Task: estimate the PBE+D4 result for P substituting for Te in a sheet of In2TeSe (25% P) (remark: doubtful).
Answer: IP 5.37 eV

Q: What does DFT (PBE) give for GaAuPAs in #160?
A: The E_f is -0.07 eV/atom.

Task: estimate the DFT (PBEsol) result for the wurtzite aluminum phosphide (11-20) surface in #186 (17.4 Å slab).
Answer: surface formation energy 0.91 J/m^2

Q: What does DFT-LDA give for a neutral Rb vacancy in RbAgF3 in Pm-3m (35-atom cell)?
A: The DOS within ~0.4 eV of E_F is 0.267 states/eV per atom.

Q: What does r2SCAN meta-GGA give for v_V^{×} (4-fold site) in VCoNiSi3 (vanadium cobalt nickel silicide) in #160 (36-atom supercell, referenced to the pure elements)?
A: The E_form is 1.84 eV.

Task: estimate the PET-OMat-S (machine-learned potential) result for InAl2Sc3Y2N8 in #25.
Answer: atomic volume 11.9 Å^3/atom

Task: estimate the r2SCAN meta-GGA result for the (010) surface of BiSb3Se3Te3 in Cm (8.3 Å film).
Answer: CBM depth below vacuum 4.00 eV

Task: estimate the DFT-LDA result for Zn8Cd2Te5SSe4 in #6.
Answer: average electron effective mass 0.08 m_0

Task: estimate the DFT (PBEsol) result for Cd6Mg2Se4TeS3 in #8.
Answer: atomic volume 26.9 Å^3/atom

Q: What does r2SCAN+rVV10 give for V_Se^{×} in B2CSe in #160 (28-atom supercell, referenced to the pure elements) (remark: doubtful: it includes the strain energy of another functional's geometry)?
A: The E_form is 0.94 eV.

Task: estimate the DFT (PBEsol) result for As_Te (site 2 of 3) in PtSTe in #8 (sublattice concentration 1/12).
Answer: DOS within ~0.4 eV of E_F 0.272 states/eV per atom

Q: What does DFT (PBE) give for the titanium monosulfide (10-10) surface in #194 (8.5 Å slab)?
A: The workfunction is 3.89 eV.